First-principles data

## AuHf$_{2}$ (space group No. 139), (103)-oriented surface, AuHf2-terminated, with AuHf2 beneath
r2SCAN results
Δz of surface Hf (positive away from the slab center): -0.02 Å
Δz of surface Au (positive away from the slab center): -0.16 Å

## cubic BN, (110)-oriented surface, BN-terminated, with BN beneath
r2SCAN results
surface energy σ: 2.98 J/m2

## Ca2CrSbO6 (space group P21/c)
r2SCAN+U results
average volume per atom: 11.5 Å3/atom

## alpha-Al2O3 (space group R-3c), C on O's site next to Si on Al's site
HSE06 results
remark: the host may rearrange around C_O–Si_Al(+7); C_O–Si_Al(+7) may not be converged; C_O(+6) may not be converged
association energy (energy cost of separating the pair) for C$_\text{O}^{6+}$ + Si$_\text{Al}^{+}$ → (C$_\text{O}$–Si$_\text{Al}$)$^{7+}$: -2.02 eV

## Mg6Ir (space group Cmcm), (001) surface, ending in half a plane of Mg over Mg
r2SCAN results
azimuthally averaged tensile surface stress: 1.4 N/m

## Ta$_{2}$Sr$_{4}$O$_{9}$ (space group No. 176), Ti replacing Ta
HSE06 results
(+/-) defect level above the top of the valence band: 1.40 eV
(+/-) defect level below the bottom of the conduction band: 4.49 eV
(-/2-) defect level above the top of the valence band: 5.22 eV
(-/2-) defect level below the bottom of the conduction band: 0.67 eV

## ZnS, O migration by the interstitial mechanism, zinc-blende, charge -2
RPA+ on r2SCAN's orbitals results
remark: this method missed its lab check
E$_{m}$ (3D): 1.65 eV

## MoCu$_{2}$O$_{4}$ (space group No. 70), Cu vacancy, in the growth limit that most favours this defect
r2SCAN with HSE06 band edges results
remark: further charges may be stable
energy of defect formation with the Fermi level at the gap centre: 0.02 eV